When the transition state in the aqueous oxidation of the Ge-Ge bond of GeH3-GeH3 (a cluster model of germanium) by H2SO5 (3 further explicit waters, etchant at 1 mol/L, its parts already together, one-step oxidation; at this point: 2 Ge-O bonds form, Ge-Ge breaks, O-O breaks and 2 H transfers) is calculated with ωB97M-V/SMD//B3LYP-D4 (remark: probably too high, as this functional overestimates saddles with a long O-O bond), the WBI(Ge–Ge_leaving) is 0.71, the intrinsic atomic orbital (IAO) charge on the Ge center is 0.38 e, the leaving Ge atom charge (IAO) is 0.36 e and the Wiberg bond index of the forming Ge–O bond is 0.22.
We ran ωB97M-V/SMD//B3LYP-D4 on the first transition state in the aqueous cleavage of the Ge-Ge bond of GeH(GeH3)(OH)-GeH3 (a cluster model of germanium) by F⁻ with NH4⁺ (3 further explicit waters, etchant at 1 mol/L, its parts already together, direct path with no adduct; at this point: Ge-F forms and Ge-Ge breaks) and found that its WBI(Ge–Ge_leaving) is 0.21, its intrinsic atomic orbital (IAO) charge on the Ge center is 1.01 e, its leaving Ge atom charge (IAO) is -0.35 e and its Wiberg bond index of the forming Ge–F bond is 0.51.
We ran ωB97M-V/SMD//B3LYP-D4 on the transition state in the aqueous oxidation of the Ge-Ge bond of Ge(GeH3)3-GeH3 (a cluster model of germanium) by H2O2 with NH3 (3 further explicit waters, etchant at 1 mol/L, its parts already together, one-step oxidation; at this point: 2 Ge-O bonds form, Ge-Ge breaks, O-O breaks and H transfer) (remark: probably too high, as this functional overestimates saddles with a long O-O bond) and found that its WBI(Ge–Ge_leaving) is 0.67, its intrinsic atomic orbital (IAO) charge on the Ge center is -0.08 e, its leaving Ge atom charge (IAO) is 0.48 e and its Wiberg bond index of the forming Ge–O bond is 0.22.
When the first intermediate in the aqueous cleavage of the Ge-Ge bond of GeH(OH)2-GeH3 (a cluster model of germanium) by OH⁻ with N(CH3)4⁺ (3 further explicit waters, etchant at 1 mol/L, its parts already together, associative path; at this point: adduct) is calculated with ωB97M-V/SMD//B3LYP-D4, the WBI(Ge–Ge_leaving) is 0.92, the intrinsic atomic orbital (IAO) charge on the Ge center is 1.04 e and the leaving Ge atom charge (IAO) is 0.20 e.
When the intermediate in the aqueous oxidation of the Ge-Ge bond of Ge(OH)3-GeH3 (a cluster model of germanium) by H2O2 with NH3 (3 further explicit waters, etchant at 1 mol/L, its parts already together, multistep oxidation; at this point: adduct) is calculated with ωB97M-V/SMD//B3LYP-D4, the WBI(Ge–Ge_leaving) is 0.88, the intrinsic atomic orbital (IAO) charge on the Ge center is 1.33 e and the leaving Ge atom charge (IAO) is 0.22 e.
When the second intermediate in the aqueous cleavage of the Ge-Ge bond of Ge(OH)2F-GeH3 (a cluster model of germanium) by F⁻ (3 further explicit waters, etchant at 1 mol/L, associative path; at this point: adduct) is calculated with ωB97M-V/SMD//B3LYP-D4, the WBI(Ge–Ge_leaving) is 0.86, the intrinsic atomic orbital (IAO) charge on the Ge center is 1.42 e and the leaving Ge atom charge (IAO) is 0.17 e.